RbKMn4As4 (Cmmm) / GGA-PBE / unit-cell edge length a: 5.645 angstrom / cell parameter along the b axis: 14.41 angstrom / unit cell dimension c: 5.644 angstrom
ordered HgS0.5Se0.5 (P3m1), +1% biaxial strain in the (0001) plane / GGA-PBEsol / E_strained − E_unstrained: 1.428 meV atom⁻¹ / mean biaxial stress (tension positive): 0.868 GPa
La2ScAlO6 (I4/m), +1.6% biaxial strain in the (001) plane, other dimensions held / GGA-PBE (remark: doubtful) / direction-averaged hole mass mh (harmonic mean): 1.121 mₑ
Y2GeSiO7 (Cm), -1% uniaxial strain along [001] / GGA-PBE / largest Si–ligand distance in the first coordination shell: 1.656 angstrom / average strain perpendicular to the loading direction: 0.341 %